Compound	Space group	Case	Functional	Result
HfCo5NiGe6	Cmm2	at 10 GPa	MACE-MPA-0 (machine-learned potential)	mean atomic volume 12.7 Å3/atom
ordered VS0.25Se0.25Te1.5	-	two-dimensional (2D) nanosheet	PBE+D3(BJ)	⟨dNN⟩ 2.533 angstrom; thickness t measured between outermost atomic centres 9.900 angstrom; a 3.288 angstrom; lattice parameter b 6.337 angstrom; ⟨dNN⟩ (V site, 8-fold coordination) 2.711 angstrom